Calculated properties

At the RPBE + dilute-defect thermodynamics level, tetragonal vanadium trialuminide (Al3V) (space group I4/mmm, tetragonal) (0.2 at% Al above stoichiometry, D0_22 (tI8) polymorph) (remark: the same calculation in r2SCAN missed its lab check on diffusion in compounds; a lower path may exist) shows an effective activation energy at 300 °C of diffusion by the Al interstitial, formation plus migration (along c) of 5.36 eV and an effective activation energy at 300 °C of diffusion by the V interstitial, formation plus migration (along c) of 7.76 eV.